Task: estimate the LC-ωPBE-D3(BJ)/SMD//B3LYP-D4 result for HF-promoted Si–N hydrolysis of the silicon nitride model cluster Si(NH2)3-NHSiH3 in water (3 additional explicit water molecules, 1 M etchant, associative mechanism) (remark: this method missed its lab check).
Answer: Gibbs energy of the fourth transition state relative to the separated reactants (Si-N breaks, 25 °C) -11.2 kJ/mol and Gibbs energy of the product complex relative to the separated reactants (25 °C) -87.5 kJ/mol

Q: What does dielectric-dependent range-separated hybrid r²SCAN give for Co_W point defect in suspended monolayer 2H-WSe2 (remark: such values missed their lab check)?
A: The transition level above valence band (+1/0) is 0.57 eV, the transition level below conduction band (+1/0) is 2.01 eV, the transition level relative to the vacuum level (+1/0) is -5.20 eV, the transition level above valence band (0/-1) is 1.43 eV, the transition level below conduction band (0/-1) is 1.15 eV and the transition level relative to the vacuum level (0/-1) is -4.33 eV.

Task: estimate the ωB97M-V//ωB97X-D3(BJ) result for the gas-phase dissociative electron attachment e⁻ + NEt → C2H5⁻ + N (parent molecule: ethylnitrene) (remark: not checked against measurements).
Answer: thermochemical threshold energy at 0 K 3.43 eV

Q: What does B2GP-PLYP-D3(BJ)//ωB97X-D3(BJ) give for the gas-phase dissociation BHCl → BH + Cl (remark: not checked against measurements)?
A: The bond dissociation energy at 0 K is 4.50 eV.

Q: What does HSE06-D3(BJ)//r²SCAN+rVV10 give for the ligand transfer O* + CCl4 → O-CCl3* + Cl*, which hands Cl to a top Mg atom (originally bonded to 5 O) on MgO(100) at zero adsorbate coverage (in-plane supercell area: 1.41 nm2) (remark: not checked against measurements; a lower path may exist; a structure isn't fully relaxed; its electronic state is in doubt; the ligand ends on another atom; the saddle may be that of another motion; this method's largest rise lies between other states)?
A: The activation barrier (from the adsorbed state) is 1.95 eV, the transition-state energy (relative to the separated reactants) is 1.26 eV, the reverse barrier is 2.98 eV and the overall barrier (largest rise from any state to a later one) is 2.06 eV.

Task: estimate the optB88-vdW//r²SCAN+rVV10 result for the reaction Ru(tmm)(CO)3 → Ru(tmm)(CO)2* + CO* (Ru(tmm)(CO)3 = tricarbonyl(trimethylenemethane)ruthenium) at a full inhibitor layer of benzotriazole (bound by benzotriazole → C6H4N3* + ½ H2; 4.7 per nm²) on clean (111) surface of copper (1.48 nm² periodic slab model) (remark: not checked against measurements; a surface atom is drawn up, over an unknown barrier; from a constrained structure, not a true saddle).
Answer: transition-state energy (relative to the separated reactants) 2.23 eV, activation barrier (from the adsorbed state) 2.79 eV and shift of the transition-state energy by the inhibitor (inhibited less uninhibited surface, each at its best site) 2.27 eV

Q: What does CCSD(T)//ωB97X-D3(BJ) give for the electron-induced ion-pair dissociation of gaseous SeH(CF3) into CF3⁺ and SeH⁻ (remark: not checked against measurements)?
A: The thermochemical threshold energy at 0 K is 9.62 eV.

Q: What does r²SCAN+rVV10 give for an unsupported 8-cation-layer HfO2 (001) slab cleaved from the tetragonal P42/nmc phase (indices w.r.t. 3.6×3.6×5.2 Å cell, O swapped for 2 F on both sides, 2× per side per 25 Å²) (remark: not checked against measurements; the film left that phase as it relaxed, and what it became depends on the search)?
A: The excess energy per surface area (mean of both faces, relative to the crystal and free HF and H2O at 0 K) is -1.286 J/m², the energy relative to the bulk monoclinic (P21/c) phase and free HF and H2O at 0 K is -127.3 meV per cation, the energy change from the bare film (per O replaced by 2 F, taking up HF and giving off H2O, negative if favorable) is -2.430 eV and the magnitude of the difference between its faces' vacuum levels is 0.00 eV.

Q: What does scalar-relativistic Hartree-Fock give for an isolated pair of neutral C and K atoms (lowest electronic state found, relative to the separate atoms) (remark: not checked against measurements)?
A: The interaction energy (0.8 Å apart) is 76.53 eV, the interaction energy (0.9 Å apart) is 46.79 eV, the interaction energy (1 Å apart) is 29.53 eV, the interaction energy (1.1 Å apart) is 19.52 eV, the interaction energy (1.2 Å apart) is 13.63 eV and the interaction energy (1.3 Å apart) is 10.04 eV.

Task: estimate the r²SCAN+rVV10 result for free-standing 1T-ZrSe2 monolayer with Zr at the Se site (remark: depends on the cell's size; the same atoms are lower as another defect; not checked against measurements).
Answer: formation energy when neutral (from hcp Zr and solid Se) 4.03 eV, formation energy when neutral (Zr-rich) 1.79 eV and formation energy when neutral (Se-rich) 8.51 eV

Q: What does DD-r²SCAN give for a silicon vacancy in hafnon (hafnium orthosilicate) (M_tot = 2 μ_B at q = -2, M_tot = 1 μ_B at q = -3) (remark: one charge is never the lowest (negative U); the spin is unsure; such values missed their lab check)?
A: The vertical emission energy if radiative (electron capture at charge -2) is 3.26 eV, the vertical photoionization energy (electron release from charge -3) is 6.66 eV, the vertical emission energy if radiative (hole capture at charge -3) is 1.92 eV and the vertical photoionization energy (hole release from charge -2) is 5.32 eV.

Task: estimate the r2SCAN result for a nitrogen–silicon divacancy in β-silicon nitride in P63/m, no. 176 (N sublattice position coordinated by 3 Si atoms, mean separation 1.73 Å, total spin magnetization 1 μB (charge state 0), 0 μB (charge state -1), metastable state of the -1 defect) (remark: such values missed their lab check).
Answer: relaxation energy (charge 0, from the geometry of charge -1) 0.55 eV, Huang Rhys factor (charge 0, from the geometry of charge -1) 9.0, effective phonon energy (charge 0, along the 0/-1 configuration coordinate) 46 meV, relaxation energy (charge -1, from the geometry of charge 0) 0.70 eV, Huang Rhys factor (charge -1, from the geometry of charge 0) 11 and effective phonon energy (charge -1, along the 0/-1 configuration coordinate) 54 meV

Q: What does one-shot HSE06 on r²SCAN+rVV10 orbitals and geometries give for a substrate-free cubic CeO2 film (Fm-3m fluorite phase, (100) orientation, 6 cation layers) (H2O uptake: 3 per 29 Å² per face) (remark: not checked against measurements; some molecules are loosely bound and turn easily; sensitive to the arrangement of H; one-shot gaps come out too wide in this compound; the k-mesh can miss a band edge)?
A: The electron affinity (face with the higher vacuum level) is 3.07 eV, the electron affinity (face with the lower vacuum level) is 2.79 eV and the calculated band gap (counting any surface states) is 4.53 eV.

Task: estimate the HSE06 result for a Si dangling bond (backed by two Ge and one Si) with Al in place of the Si near the interface of HfO2/SiO2 on Si0.75Ge0.25(001) strained to Si (0.6 Å into the Si0.75Ge0.25 from interface 4, the lower (001) face of Si0.75Ge0.25 against SiO2) (remark: one site in one model; the defect moves or rebonds away from this site; this method missed its lab check).
Answer: transition level above valence band of Si0.75Ge0.25 (0/-2) 0.32 eV

Task: estimate the r²SCAN+rVV10 result for the etch step (*Si)3SiF + H2O(g) → (*Si)3Si(OH) + HF(g) (H2O replacing F) on Si(111), with one F on each top Si atom (1.15 nm² cell).
Answer: change in the cell's outward dipole (at the transition state, from the surface before the step) 0.36 e Å, Hirshfeld charge of the reacting Si atom (at the transition state) 0.18 e, Hirshfeld charge of the reacting F atom (at the transition state) -0.20 e, Hirshfeld charge of the reacting O atom (at the transition state) -0.16 e, Hirshfeld charge of the reacting H atom (at the transition state) 0.14 e and change in the cell's outward dipole (after the step, with any gaseous product gone, from the surface before the step) 0.21 e Å

Q: What does transition-state theory on rev-vdW-DF2//r²SCAN+rVV10 (no better than guessing on published processes) give for the initial uptake of tetrakis(dimethylamido)hafnium after the inhibitor aniline (100 Pa; a layer with a one-molecule gap in each cell wherever it stays) on bare W(110) versus 4H-SiC(0001), with one OH on each top Si atom (P_prec = 10 Pa) (remark: this method missed its lab check on sticking probabilities; first steps on ideal surfaces, not a film's selectivity; this approach missed its lab check on selectivity; uptake on W(110) may be too high; uptake on hydroxylated SiC may be too high)?
A: The log10 of the uptake rate on W(110) over that on hydroxylated SiC (150 °C) is 1.1, the log10 of the uptake rate on W(110) over that on hydroxylated SiC (250 °C) is 3.1 and the log10 of the uptake rate on W(110) over that on hydroxylated SiC (350 °C) is 4.4.